tetragonal Mg2NbPt9 (space group #123); r2SCAN meta-GGA; plasma frequency ω_p: 4.00 eV; r.m.s. Fermi speed: 3.56 ×10⁵ m/s; λ × ρ_0: 12.3 ×10⁻¹⁶ Ω m²; ħω_p,min: 3.45 eV; ω_p,max: 4.25 eV; figure of merit ρλ along the optimal transport axis: 10.9 ×10⁻¹⁶ Ω m²
orthorhombic CaMg5Au2 (space group #71); r2SCAN meta-GGA; interband ε_2 at 3 eV: 4.7; interband ε_2 at 5 eV: 2.2